Calculations on monoclinic SiGeS4 (Pc, No. 7) (2 + 2 superlattice) with DFT-r2SCAN (remark: doubtful) yield a harmonic average of the effective mass of holes over crystal directions of 1.275 m₀.
With rVV10, we obtain for trigonal Y2H2ClI3 (P3m1, No. 156) a harmonic average of the effective mass of holes over crystal directions of 1.260 m₀, a shear modulus (VRH average) of 16.88 GPa, an aggregate Young's modulus Y (VRH) of 42.63 GPa, an elastic tensor component C11 of 88.19 GPa, an elastic tensor component C12 of 24.22 GPa and an elastic tensor component C13 of 9.82 GPa.
Calculations on NaAgCd2In2S6 (Pm) (1 + 1 superlattice) with DFT-PBEsol (remark: doubtful: the gap is so narrow that the bands may be inverted) yield a harmonic average of the effective mass of holes over crystal directions of 0.329 m₀.
With PBEsol+SOC, we obtain for Rb2MnBr2Cl2 (I4/mmm) (1 + 1 superlattice) (remark: not the ground state; doubtful) a harmonic average of the effective mass of holes over crystal directions of 0.577 m₀.